Computed values

Task: estimate the GGA-PBEsol result for Ti2Rh2ZnCu (space group C2/m).
Answer: ΔHf -0.51 eV atom⁻¹

Q: What does r²SCAN give for rhombohedral rubidium lead chloride RbPbCl₃ (space group R3̄, rhombohedral)?
A: The ΔHf is -1.72 eV atom⁻¹.